Cd2 Mn3 S1 Se4 (R3m), at the lattice parameters of Cd2Zn3SSe4 by r2SCAN (remark: without LO-TO splitting) -> highest zone-center phonon 339 cm⁻¹
Ge1 Sb1 Te3 (R3m) by r2SCAN+rVV10 (remark: without LO-TO splitting) -> highest zone-center phonon 193 cm⁻¹
Mo2PtNi (Pmmm) by PBEsol (remark: without LO-TO splitting) -> highest zone-center phonon 258 cm⁻¹
Ag1 B1 S2 (C2/c), (001) plane strained biaxially by -3% by HSE06+D3 (remark: without LO-TO splitting) -> highest zone-center phonon 857 cm⁻¹